First-principles data

r2SCAN+rVV10 predicts that a surface Al atom (bonded to 9 Al, and to Cl of the adsorbate; 0.1 Å above the adsorbate-free surface's top heavy atom) beside reacted SiCl4 (split into Cl3Si (on Al) and Cl (on Al)) on bare Al(111) surface (at a coverage of 0.91/nm²) (remark: other products may be lower) has a shortest bond length Al-Al of 2.78 Å, a longest bond length Al-Al of 2.92 Å and a bond length Al-Cl (to the adsorbate) of 2.61 Å.